Computed values

- LaRh2InSn (I4mm): DFT (PBE) density of electronic states g(E) within roughly 0.2 eV on either side of the Fermi level 0.589 states/eV per atom
- KLaCrO4 (#107): DFT (PBE) density of electronic states g(E) within roughly 0.2 eV on either side of the Fermi level 0.704 states/eV per atom, degree of spin polarisation around EF 99.99 %, largest atomic spin magnetic moment 1.896 Bohr magnetons
- L12 NbCo3 (Pm-3m): AM05 density of electronic states g(E) within roughly 0.2 eV on either side of the Fermi level 1.051 states/eV per atom, mean carrier speed at the Fermi energy 2.541 10⁵ m/s
- MoReS4, nanosheet, in-plane εxx = εyy = +3%: r²SCAN+SOC density of electronic states g(E) within roughly 0.2 eV on either side of the Fermi level 0.546 states/eV per atom
- PtCu2 (#164): LAK density of electronic states g(E) within roughly 0.2 eV on either side of the Fermi level 0.327 states/eV per atom, mean carrier speed at the Fermi energy 8.853 10⁵ m/s
- B1 YS, P = 1.5 GPa: r2SCAN meta-GGA density of electronic states g(E) within roughly 0.2 eV on either side of the Fermi level 0.413 states/eV per atom, mean carrier speed at the Fermi energy 9.471 10⁵ m/s
- Pd3Ni3Sn2 (#25): DFT (PBEsol) density of electronic states g(E) within roughly 0.2 eV on either side of the Fermi level 0.552 states/eV per atom
- YNbCoPd (#38), P = 6 GPa: DFT (PBEsol) density of electronic states g(E) within roughly 0.2 eV on either side of the Fermi level 0.730 states/eV per atom, mean carrier speed at the Fermi energy 3.211 10⁵ m/s
- Ag4CuNiSn2 (#6), -2.4% equibiaxial strain in (010): DFT (PBEsol) density of electronic states g(E) within roughly 0.2 eV on either side of the Fermi level 0.373 states/eV per atom, ΔE vs. the undeformed cell 9.873 meV per atom, avg. in-plane stress (+ = tension) -4.026 GPa
- SnGe (#119): DFT (PBE) density of electronic states g(E) within roughly 0.2 eV on either side of the Fermi level 0.456 states/eV per atom, mean carrier speed at the Fermi energy 12.15 10⁵ m/s
- Ta5CB4 (#166), P = 3 GPa: DFT (PBE) density of electronic states g(E) within roughly 0.2 eV on either side of the Fermi level 0.228 states/eV per atom
- Na (#229): AM05 density of electronic states g(E) within roughly 0.2 eV on either side of the Fermi level 0.455 states/eV per atom, mean carrier speed at the Fermi energy 10.70 10⁵ m/s